Formula	Space group	Functional	Formation energy [eV/atom]	experiment
Li$_{7}$Cu$_{2}$Nb$_{3}$S$_{12}$	P$\bar{4}$2m	r2SCAN	-1.2	-
MnF4	I41/a	r2SCAN+U	-2.4	MnF4 (phase not stated): formation enthalpy = -1108 kJ/mol (298 K)